Calculated properties

BiF₅ (I4/m), tungsten incorporated on the bismuth sublattice by r2SCAN+rVV10 with HSE06 band edges (remark: further charges may be stable) → unpaired electrons (charge +1) 0.00, unpaired electrons (charge 0) 1
AgInMo₂O₈(101̄2) (P3̄m1), top layer O (out of MoO₄), then MoO₃ (out of MoO₄) and AgIn, from the bulk band edges by HSE06 hybrid DFT → ionization energy 8.40 eV